DFT results

r²SCAN+rVV10 gives orthorhombic La₂GeP (Cmcm) an imaginary part of the interband dielectric function at 0.5 eV of 17, an imaginary part of the interband dielectric function at 0.75 eV of 14, an imaginary part of the interband dielectric function at 1 eV of 15, an imaginary part of the interband dielectric function at 1.25 eV of 15, an imaginary part of the interband dielectric function at 1.5 eV of 11 and an imaginary part of the interband dielectric function at 2 eV of 10.